Simulation summary

Within r2SCAN, arsenopyrite-type RuSbTe [P2$_1$/c] is found to have a shear modulus of 80.7 GPa, a Young's modulus of 197 GPa, a Poisson ratio of 0.22, a density of 8.70 g/cm³, a hydrostatic bulk modulus of 117 GPa and a universal anisotropy index of 0.38. In the lab, RuSbTe (P21/c) shows a density of 8.87 g/cm³ (arsenopyrite type, 298 K, X-ray density).
C8H12N6O6 [P21/c] was studied in r2SCAN+rVV10, where its distance to the next valence band equals 0.00 eV.
trigonal BaYZn$_2$Ge$_2$ [P-3m1] was studied in r2SCAN, where its nearest neighbours (Zn–Ge) equals 2.46 Å, its nearest neighbours (Y–Zn) equals 3.12 Å and its nearest neighbours (Ba–Ge) equals 3.54 Å.
Within r2SCAN+rVV10 shifted to the HSE06 gap, monoclinic K$_4$AuBr$_2$Cl [P2/m] is found to have a refractive index at long wavelengths of 1.76, an electronic permittivity of 3.09, a refractive index at 589 nm of 1.82, a birefringence at long wavelengths of 0.021, a birefringence at 589 nm of 0.036 and a Abbe number of 16.